compound  space group  method  formation enthalpy [eV atom⁻¹]
LaAs3O9  C2221  r²SCAN  -1.82